{"formula": "Fe2Ga3", "sg": "P-3m1", "xc": "MACE-MPA-0 (machine-learned potential)", "average volume per atom [Å³/atom]": 14.6}
{"formula": "MnFe3Al2B4", "sg": "Cm, monoclinic", "xc": "SevenNet-l3i5 (machine-learned potential)", "average volume per atom [Å³/atom]": 9.1}
{"formula": "In8GaSn6", "sg": "R-3, rhombohedral", "xc": "PET-OMAD-S (machine-learned potential)", "average volume per atom [Å³/atom]": 25.8}
{"formula": "WRh2Al", "sg": "P4/mmm", "xc": "LDA", "average volume per atom [Å³/atom]": 13.5}